First-principles data

crystal; symmetry; case; method; wavenumber below which modes carry 50% of the heat in a polycrystal with 100 nm grains [cm^-1]; wavenumber below which modes carry 90% of the heat in a polycrystal with 100 nm grains [cm^-1]
La3YSc4O12; Pm; at 300 K; r2SCAN meta-GGA; 69; 286
4H-ZnSe; P6₃mc, No. 186; T/K = 300; r2SCAN meta-GGA; 68; 130
K₆InTe₄Cl; P6₃mc, No. 186; T/K = 300; r2SCAN+rVV10; 22; 103
CaZn₂N₂; P3̄m1, No. 164; T/K = 300; r2SCAN meta-GGA; 116; 249
pyrite-type CdSe₂; -; T/K = 300; r2SCAN+rVV10; 46; 105
La₂Cu₂O₅; C2/m, No. 12; T/K = 600; r2SCAN meta-GGA; 74; 303
apatite-type NaSr₃Gd(PO₄)₃F; -; T/K = 300; r2SCAN meta-GGA; 53; 162
CaY₂ZrO₆; R3, No. 146; T/K = 300; r2SCAN meta-GGA; 85; 209